tetragonal manganese mononitride (MnN) (No. 139), P-on-N substitution, site fraction 1/16 by PBEsol => lattice constant a 2.940 Å, lattice constant c 4.091 Å, mean distance from the doped site to its 6 nearest neighbours 2.221 Å, change in volume per atom 3.943 %
rhombohedral MgTi$_{3}$O$_{6}$ (No. 148), (11$\bar{2}$0) face, 10.3 Å thick film by LDA (remark: doubtful: it includes the strain energy of another functional's geometry) => surface energy 1.60 J/m²
tetragonal Ag$_{4}$Sn (No. 87), (101) face, 3.5 Å thick film by HSE06 => calculated band gap 0.00 eV
tetragonal neodymium vanadate by PBEsol => density of states within about 0.4 eV of the Fermi level 0.993 states/eV per atom, spin polarisation near the Fermi level 99.98 %, largest spin moment on one atom 2.867 μB
rhombohedral Sc$_{2}$Ru$_{3}$Co (No. 166), neutral antisite Sc on the Ru sublattice, 24-atom host supercell by r2SCAN => density of states within about 0.4 eV of the Fermi level 0.804 states/eV per atom, spin polarisation near the Fermi level -13.05 %, net spin moment of the cell 4.263 μB, largest spin moment on one atom 1.460 μB
monoclinic Ca$_{3}$Au$_{4}$Ge$_{2}$ (No. 12), (110) face, 8.2 Å thick film by HSE06 => work function 3.42 eV
Ga3Al5N7P (P3m1), Si substituting for Al (site 2 of 5), 1 in 15 by HISS (remark: doubtful) => net spin moment of the cell 1 μB
orthorhombic Zr$_{2}$AlSi$_{2}$ (No. 71), (100) face, 7.7 Å thick film by BEEF-vdW => density of states within about 0.2 eV of the Fermi level 0.562 states/eV per atom
rhombohedral ordered Mg$_{0.4}$Cd$_{0.6}$Se$_{0.2}$Te$_{0.8}$ (No. 160), (11$\bar{2}$0) face, 9.0 Å thick film by TASK => electron affinity 2.98 eV
tetragonal Mn$_{2}$FeCo (No. 119), (100) face, 5.2 Å thick film by r2SCAN => density of states within about 0.2 eV of the Fermi level 0.610 states/eV per atom, spin polarisation near the Fermi level -42.85 %, largest spin moment on one atom 3.845 μB
CsHO (Pnma), (010) surface, 8.6 Å film by HSE06 => calculated smallest direct gap 3.597 eV
tetragonal ordered Mg$_{0.5}$Hg$_{0.5}$Te (No. 122), (110) face, 9.1 Å thick film by HSE06 => surface energy 0.22 J/m²